formula	case	theory	remark	result
amorphous InGaZnO_x (In/Ga/Zn molar ratio 2/1/1)	Ga atom (bonded to 4 O; 3.68 Å from the defect) at an O vacancy (charge +2; the missing O was bonded to 2 In and 1 Ga; nearest metals In at 2.2 Å, Ga at 2.7 Å, Zn at 2.7 Å, In at 2.7 Å and Zn at 3.0 Å)	HSE06 on r²SCAN geometries	such values missed their lab check; a learned potential made the glass	quadrupole coupling C_Q of ⁷¹Ga -21.0 MHz
the gas-phase reaction MoO2Cl2 + H2O → MoO2Cl(OH) + HCl	-	CCSD(T)//PBE0-D3(BJ)	not checked against measurements	reaction enthalpy at 298 K 26.0 kJ/mol
Nb(110) with 7.3 F per nm² on its terrace	etch step *NbF3 + *F → NbF4(g) (the Nb is an adatom, and takes F from the terrace), 1.23 nm² cell	r²SCAN+rVV10	not checked against measurements	reaction energy (to the adsorbed products, before desorption) -0.05 eV; reaction energy (to the adsorbed product in its lowest form found) -0.31 eV
O interstitial in an electrode/dielectric/electrode stack of amorphous Al2O3 between TiN(001)	interface 2, 2.0 Å from the electrode's surface plane, 8.6×10¹³ /cm²	r²SCAN	one site in one model; includes a wider rearrangement of the stack; not checked against measurements	formation energy at the electrode's Fermi level (against O2 molecules) -4.40 eV
isolated neutral K–Ca atom pair	head-on impact, CM-frame energies, lowest electronic state obtained	scalar-relativistic ωB97M-V	not checked against measurements	distance of closest approach (at 1 eV) 2.864 Å; distance of closest approach (at 3 eV) 2.233 Å; distance of closest approach (at 10 eV) 1.724 Å; distance of closest approach (at 30 eV) 1.356 Å; distance of closest approach (at 100 eV) 0.985 Å; distance of closest approach (at 300 eV) 0.728 Å
substitutional nitrogen impurity (N_O) in amorphous In-Ga-Zn-O of composition In:Ga:Zn = 1:1:4	O site, originally CN = 4 with r(Ga–O) = 1.84, 1.88 Å and r(Zn–O) = 2.02, 2.25 Å	HISS	a learned potential made the glass; not checked against measurements, and a related check on crystals missed; a single hole may be bound too weakly; one site in one model; includes a lasting rearrangement of the glass	transition level below conduction band (0/-1) 1.36 eV; transition level above valence band (0/-1) 1.88 eV
(-111) facet of monoclinic HfO2 hydroxylated to 2.3 terminal and 2.3 bridging OH sites per nm²	band of the antisymmetric C-H stretch of CH3 bonded to Si (6 modes per cell) at the reacting site after the step O-H* + SiMe3Cl → O-SiMe3* + HCl, simulation cell of 1.3 nm²	rev-vdW-DF2	such values missed their lab check in r2SCAN+rVV10; the product may have lower forms	harmonic wavenumber (intensity-weighted mean) 3001 cm-1
interfacial H in the Ru(0001)/two-layer graphene coincidence supercell	solute coverage of one atom per 0.82 nm², surface unit cells matched 13:16, relative rotation 13.9°, -1% and -1% strain on graphene	r²SCAN+rVV10	not checked against measurements; an idealized interface, with no sites tried inside the graphene	segregation energy from an interstitial site in bulk Ru (negative if bound) (most stable site) -0.49 eV
amorphous InGaZnO_x (In/Ga/Zn molar ratio 1/2/1)	Ga atom (bonded to 5 O at 1.89 to 2.02 Å), quenched sample no. 1, free of defects	r²SCAN with semicore states	such values missed their lab check; a learned potential made the glass	quadrupole coupling C_Q of ⁷¹Ga 15.8 MHz
the Σ3 (111)[1-10] symmetric tilt grain boundary (coherent twin) in fcc Ag	-	r²SCAN	this method missed its lab check	grain boundary energy 0.007 J/m²; excess volume per area 0.01 Å
amorphous In-Zn oxide (In:Zn = 1:3)	Zn atom (with a share of the trapped electrons; neighbours O at 1.95, 1.98 and 2.10 Å; nearest metal Zn at 2.51 Å; 1.63 Å from the defect) at an O vacancy (charge 0; the missing O was bonded to 2 In and 2 Zn; nearest metals Zn at 1.6 Å, In at 2.0 Å, Zn at 2.2 Å, In at 2.6 Å and Zn at 2.7 Å)	r²SCAN ΔSCF	not checked against measurements; a learned potential made the glass; it may ionize in a larger cell	core-level Zn 2p binding-energy shift (relative to its element's mean in the defect-free film) -0.17 eV
zinc-blende GaAs	Pd_Ga defect, q = -1	r²SCAN	rough, as its electronic state depends on the k-points	displacement of Pd from the lattice site 0.04 Å